Relaxed structures from a DFT study of CH3 adsorbed on Al-terminated γ-TiAl(110) precovered with 15.3 Al per nm²

They can include metastable forms and reference structures, such as a clean host or a free molecule. Learned potentials proposed many of the starting structures, and made any amorphous part.

A slab (Al69CH3Ti36), relaxed in rev-vdW-DF2 with the first 48 atoms held:
109
Lattice="12.1905 0 0 -4.0635 11.2331 0 0 0 27.5" pbc="T T F"
Al 0 1.404 6
Al 4.064 1.404 6
Al 8.127 1.404 6
Al 0 4.212 6
Al 4.064 4.212 6
Al 8.127 4.212 6
Al 0 7.021 6
Al 4.064 7.021 6
Al 8.127 7.021 6
Al 0 9.829 6
Al 4.064 9.829 6
Al 8.127 9.829 6
Ti 2.032 0 7.404
Ti 6.095 0 7.404
Ti 10.159 0 7.404
Ti 2.032 2.808 7.404
Ti 6.095 2.808 7.404
Ti 10.159 2.808 7.404
Ti -2.032 5.617 7.404
Ti 2.032 5.617 7.404
Ti 6.095 5.617 7.404
Ti -2.032 8.425 7.404
Ti 2.032 8.425 7.404
Ti 6.095 8.425 7.404
Al 0 1.404 8.808
Al 4.064 1.404 8.808
Al 8.127 1.404 8.808
Al 0 4.212 8.808
Al 4.064 4.212 8.808
Al 8.127 4.212 8.808
Al 0 7.021 8.808
Al 4.064 7.021 8.808
Al 8.127 7.021 8.808
Al 0 9.829 8.808
Al 4.064 9.829 8.808
Al 8.127 9.829 8.808
Ti 2.032 0 10.212
Ti 6.095 0 10.212
Ti 10.159 0 10.212
Ti 2.032 2.808 10.212
Ti 6.095 2.808 10.212
Ti 10.159 2.808 10.212
Ti -2.032 5.617 10.212
Ti 2.032 5.617 10.212
Ti 6.095 5.617 10.212
Ti -2.032 8.425 10.212
Ti 2.032 8.425 10.212
Ti 6.095 8.425 10.212
Al -0.005 1.404 11.624
Al 4.067 1.397 11.623
Al 8.128 1.395 11.629
Al -0.004 4.217 11.612
Al 4.069 4.21 11.61
Al 8.125 4.214 11.618
Al -0.007 7.025 11.613
Al 4.068 7.016 11.607
Al 8.129 7.025 11.618
Al -0.004 9.835 11.627
Al 4.071 9.828 11.621
Al 8.124 9.843 11.622
Ti 2.012 0.013 13.034
Ti 2.039 2.816 12.976
Ti 6.107 2.806 12.996
Ti 10.14 2.821 12.988
Ti 2.035 5.617 12.987
Ti 6.111 5.617 13.007
Ti 10.142 5.625 12.996
Ti -2.054 8.442 13.009
Ti 2.031 8.411 12.977
Ti 6.12 8.415 12.989
Ti 2.055 11.221 13.038
Ti 10.15 0.009 13.058
Al -0.009 1.435 14.405
Al 4.071 1.407 14.393
Al 0.004 4.224 14.377
Al 4.062 4.196 14.384
Al -0.013 7.01 14.376
Al 4.066 6.989 14.364
Al 8.144 7.012 14.442
Al 0.004 9.833 14.435
Al 4.081 9.785 14.398
Al 8.127 1.403 14.452
Al 8.13 4.208 14.457
Al 8.102 9.841 14.457
Al 2.034 2.798 15.807
Al 6.074 2.768 15.835
Al 10.188 2.826 15.801
Al 6.083 5.535 15.838
Al -2.003 5.622 15.837
Al 2.028 5.569 15.835
Al 6.116 8.329 15.793
Al -2.03 8.416 15.833
Al 2.016 8.356 15.781
Al 2.027 0.023 15.882
Al 10.102 0.022 15.94
Al 2.082 11.22 15.912
Al 4.083 9.589 17.25
Al 4.074 1.388 17.306
Al -0.024 1.524 17.284
Al 0.002 4.237 17.298
Al 4.061 4.158 17.298
Al 4.093 6.908 17.297
Al -0.007 7.024 17.3
Al 0.014 9.808 17.329
Al 8.108 10.03 17.354
H 8.091 7.914 18.857
C 8.107 8.998 19.044
H -3.184 9.236 19.633
H 7.223 9.259 19.647

A slab (Al69CH3Ti36), relaxed in rev-vdW-DF2 with the first 48 atoms held:
109
Lattice="12.1905 0 0 -4.0635 11.2331 0 0 0 27.5" pbc="T T F"
Al 0 1.404 6
Al 4.064 1.404 6
Al 8.127 1.404 6
Al 0 4.212 6
Al 4.064 4.212 6
Al 8.127 4.212 6
Al 0 7.021 6
Al 4.064 7.021 6
Al 8.127 7.021 6
Al 0 9.829 6
Al 4.064 9.829 6
Al 8.127 9.829 6
Ti 2.032 0 7.404
Ti 6.095 0 7.404
Ti 10.159 0 7.404
Ti 2.032 2.808 7.404
Ti 6.095 2.808 7.404
Ti 10.159 2.808 7.404
Ti -2.032 5.617 7.404
Ti 2.032 5.617 7.404
Ti 6.095 5.617 7.404
Ti -2.032 8.425 7.404
Ti 2.032 8.425 7.404
Ti 6.095 8.425 7.404
Al 0 1.404 8.808
Al 4.064 1.404 8.808
Al 8.127 1.404 8.808
Al 0 4.212 8.808
Al 4.064 4.212 8.808
Al 8.127 4.212 8.808
Al 0 7.021 8.808
Al 4.064 7.021 8.808
Al 8.127 7.021 8.808
Al 0 9.829 8.808
Al 4.064 9.829 8.808
Al 8.127 9.829 8.808
Ti 2.032 0 10.212
Ti 6.095 0 10.212
Ti 10.159 0 10.212
Ti 2.032 2.808 10.212
Ti 6.095 2.808 10.212
Ti 10.159 2.808 10.212
Ti -2.032 5.617 10.212
Ti 2.032 5.617 10.212
Ti 6.095 5.617 10.212
Ti -2.032 8.425 10.212
Ti 2.032 8.425 10.212
Ti 6.095 8.425 10.212
Al -0.005 1.404 11.624
Al 4.067 1.398 11.623
Al 8.127 1.395 11.629
Al -0.004 4.217 11.612
Al 4.069 4.21 11.61
Al 8.125 4.214 11.618
Al -0.007 7.025 11.613
Al 4.068 7.016 11.607
Al 8.129 7.026 11.618
Al -0.004 9.835 11.627
Al 4.071 9.828 11.621
Al 8.124 9.843 11.622
Ti 2.013 0.014 13.033
Ti 2.039 2.817 12.976
Ti 6.107 2.807 12.996
Ti 10.14 2.822 12.989
Ti 2.035 5.618 12.987
Ti 6.111 5.618 13.008
Ti 10.142 5.626 12.996
Ti -2.054 8.442 13.009
Ti 2.031 8.411 12.977
Ti 6.12 8.415 12.989
Ti 2.055 11.222 13.038
Ti 10.15 0.009 13.058
Al -0.009 1.435 14.405
Al 4.071 1.408 14.393
Al 0.004 4.225 14.377
Al 4.062 4.197 14.385
Al -0.013 7.011 14.376
Al 4.066 6.99 14.365
Al 8.144 7.013 14.441
Al 0.004 9.834 14.435
Al 4.081 9.785 14.398
Al 8.127 1.404 14.452
Al 8.13 4.209 14.457
Al 8.102 9.841 14.456
Al 2.034 2.799 15.807
Al 6.074 2.766 15.836
Al 10.188 2.826 15.801
Al 6.083 5.532 15.839
Al -2.003 5.622 15.837
Al 2.028 5.57 15.836
Al 6.117 8.326 15.792
Al -2.03 8.417 15.832
Al 2.016 8.356 15.782
Al 2.027 0.025 15.882
Al 10.102 0.022 15.939
Al 2.082 11.219 15.912
Al 4.085 9.588 17.249
Al 4.074 1.388 17.306
Al -0.024 1.525 17.284
Al 0.002 4.238 17.299
Al 4.062 4.158 17.298
Al 4.094 6.907 17.298
Al -0.008 7.025 17.3
Al 0.013 9.809 17.329
Al 8.11 10.03 17.353
H 8.107 7.917 18.861
C 8.11 9.002 19.045
H -3.188 9.25 19.641
H 7.218 9.255 19.64
